{"compound": "wurtzite AlN", "system": "vacancy on the N sublattice paired with a Ga dopant on an Al site, charge +2, spin 1/2, about Cs symmetry, nucleus: N with 4 Al at 1.84 to 1.92 Å, 3.71 Å from the atom with the most spin, mean of 2 alike", "method": "HSE06", "isotropic ¹⁴N hyperfine coupling a [MHz]": 4.82, "axial ¹⁴N hyperfine coupling b (A∥ = a + 2b) [MHz]": 1.58, "quadrupole coupling eQVzz/h of ¹⁴N [MHz]": 0.45, "field-gradient asymmetry η": 0.24, "net spin on the atom (in its Voronoi cell) [electrons]": 0.029, "net s spin on the atom (in its PAW sphere) [electrons]": 0.002}
{"compound": "wurtzite GaN", "system": "Mo interstitial, charge +3, spin 3/2, about Cs symmetry, nucleus: N with 3 Ga at 1.95 to 1.98 Å and 1 Mo at 2.04 Å, 2.04 Å from the atom with the most spin", "method": "HSE06", "isotropic ¹⁴N hyperfine coupling a [MHz]": 0.71, "axial ¹⁴N hyperfine coupling b (A∥ = a + 2b) [MHz]": -1.62, "quadrupole coupling eQVzz/h of ¹⁴N [MHz]": -1.19, "field-gradient asymmetry η": 0.12, "net spin on the atom (in its Voronoi cell) [electrons]": 0.186, "net s spin on the atom (in its PAW sphere) [electrons]": 0.003}
{"compound": "BN", "space_group": "F-43m", "system": "Si dopant on a B site paired with a C dopant on a B site, charge +1, spin 1/2, about Cs symmetry, nucleus: N with 2 B at 1.49 Å and 1 Si at 1.63 Å, 2.07 Å from the atom with the most spin", "method": "r²SCAN on HSE06 geometries", "remark": "this charge is never the stable one; in a test radical the isotropic part was over 25% off the all-electron value", "isotropic ¹⁴N hyperfine coupling a [MHz]": 69.0, "axial ¹⁴N hyperfine coupling b (A∥ = a + 2b) [MHz]": 7.39}
{"compound": "beta-Si3N4", "space_group": "P63/m", "system": "Hf dopant on a Si site paired with a C dopant on a Si site, charge +1, spin 1/2, about C1 symmetry, nucleus: N with 3 Si at 1.74 to 1.75 Å, 2.89 Å from the atom with the most spin", "method": "PBEsol on HSE06 geometries", "isotropic ¹⁴N hyperfine coupling a [MHz]": 3.43, "axial ¹⁴N hyperfine coupling b (A∥ = a + 2b) [MHz]": 3.44, "quadrupole coupling eQVzz/h of ¹⁴N [MHz]": -1.67, "net spin on the atom (in its Voronoi cell) [electrons]": 0.064}